Computed values

When Sn4S2SeTe [C2/m, #12] is calculated with r2SCAN, the mean Sn-site bond distance (CN = 6) is 3.005 Å.